CuZnP (F-43m)
functional: DFT (r2SCAN)
electronic permittivity: 19.17
lowest optical vibration at Γ: 109 cm⁻¹
highest vibration at Γ, with the longitudinal shift: 277 cm⁻¹

Sc2WO6 (P321)
functional: DFT (r2SCAN)
electronic permittivity: 4.89
lowest optical vibration at Γ: 67 cm⁻¹
highest vibration at Γ, with the longitudinal shift: 850 cm⁻¹
mean frequency of the polar vibrations: 207 cm⁻¹